First-principles data

EuZn2P2 [P-3m1] by MACE-MPA-0 (machine-learned potential) → average volume per atom 19.8 A^3/atom